First-principles data

Task: estimate the optB88-vdW//r2SCAN+rVV10 result for RuO4 adsorbed on (101) face of α-cristobalite (SiO2) bearing 4.9 OCH3 groups per square nanometer (1.63 nm² of surface per supercell) (remark: not checked against measurements).
Answer: adsorption energy of the intact molecule, negative when bound -0.53 eV

Task: estimate the ωB97M-V//r2SCAN+rVV10 result for the reaction O-H* + ZrCp(NMe2)3 → O-Zr(C5H5)(NMe2)2* + HNMe2 (ZrCp(NMe2)3 = (cyclopentadienyl)tris(dimethylamido)zirconium) at a full inhibitor layer of butanethiol (bound by BuSH + OH* → C4H9S* + H2O; 3.3 per nm²), less one molecule per cell, on amorphous HfO2 film surface with an areal OH density of 6.7/nm² (1.19 nm² of surface per supercell) (remark: not checked against measurements; one patch of a glass that a learned potential made).
Answer: energy of the adsorbed products relative to the separated reactants -1.69 eV